Calculated properties

Within optB88-vdW//rev-vdW-DF2, cyclo[CH2CH2CH2CHCH] adsorbed on Al-terminated RuAl(100) (remark: the same calculation in rev-vdW-DF2 missed its lab check on binding energies) is found to have a harmonic ΔG_ads at 200 °C, 10 Pa of 0.18 eV, a harmonic ΔG_ads at 300 °C, 10 Pa of 0.46 eV and a harmonic ΔG_ads at 400 °C, 10 Pa of 0.74 eV.
Molybdenum at the gallium position in hexagonal GaN (net spin moment: 1 μB for charge +2, 2 μB for charge +1) was studied in HSE06 (remark: such values missed their lab check), where its photoluminescence linewidth at 0 K for recombination of a conduction-band electron with the defect in charge state +2 equals 0.47 eV and its spectral width of the emission at T = 0 K (h⁺ capture, initial q = +1) equals 0.47 eV.
Mo vacancy (V_Mo) in amorphous Mo₂C (arithmetic mean over sites) was studied in RPBE on r2SCAN geometries (remark: not checked against measurements; a learned potential made the glass; sites were chosen for an easy hop of the host's atom), where its vacancy-mediated migration barrier of an adjacent Mo atom into the empty site equals 0.82 eV.
Ge on S's site in free-standing monolayer 1T-SnS2 was studied in dielectric-dependent range-separated hybrid r2SCAN (remark: the same atoms are lower as another defect; one charge is never the lowest in HSE06 (negative U); such values missed their lab check), where its (+2/+1) level relative to the valence band maximum equals 1.71 eV, its (+2/+1) level's depth below the conduction band minimum equals 1.88 eV, its (+2/+1) transition level referenced to vacuum equals -6.32 eV, its (+1/0) level relative to the valence band maximum equals 1.48 eV, its (+1/0) level's depth below the conduction band minimum equals 2.10 eV and its (+1/0) transition level referenced to vacuum equals -6.54 eV.
Within HSE06, lanthanum at the gallium position in zinc-blende GaP (F4̄3m) (neutral charge state) (remark: from a small supercell, whose images affect the defect strongly) is found to have a shortest La–P distance around La (×4) of 2.73 Å and a longitudinal force constant ΦL(La–P) for the 4 P atoms nearest to La of 7.8 eV/Å².
The reaction Si-OH + HF → Si-F + H2O of one molecule with one Si-OH bond in amorphous SiO2 with one OH group to six Si (modelled as Si36O75H6) (at one 1.61 Å bond picked as typical, with the attacked Si bonded to 4 O, and the leaving O to 1 H and 1 Si at an angle of 119° to the bond) was studied in r2SCAN+rVV10 (remark: the glass is a bond-switching model), where its computed Γ-point band gap of the cell before the molecule is introduced equals 6.03 eV, its computed Γ-point band gap of the supercell in the pre-reaction complex equals 6.02 eV and its computed supercell band gap at Γ in the product state equals 6.01 eV.
Within PBE0-D3(BJ)/SMD//B3LYP-D4, the aqueous cleavage of the Si-O bond of Si(OH)3-OC2H5 (a cluster model of deposited SiO2) by HF2⁻ (plus 3 explicit H2O, etchant conc. 1 M, proceeding associatively) (remark: this method missed its lab check; in ωB97M-V/SMD it lies below a neighboring minimum, so is no barrier from that side) is found to have a G(TS3, Si-O breaking) − ΣG(isolated reactants) at 25 °C of 27.0 kJ/mol.
Within PBE0-D3(BJ), the gas-phase reaction Sr(nacnac)2 → Sr(nacnac) + nacnac (nacnac: N,N'-dimethyl-2,4-pentanediiminato) (remark: not checked against measurements) is found to have a ΔH_diss(298 K) of the bond of 375.4 kJ/mol and a ΔS_rxn at 298 K and 1 bar of 201 J/(mol K).